First-principles data

ZrGe2CuN (P4/mmm) by HSE06 → calculated band gap 0.00 eV
MoMgSrCaO6 (F-43m) by HSE06 → calculated band gap 3.47 eV
Pt$_4$Te$_4$SSe$_3$ (Cm) by r2SCAN+rVV10 → calculated band gap 0.00 eV
α-Ga$_4$GeO$_8$ by r²SCAN → calculated band gap 3.06 eV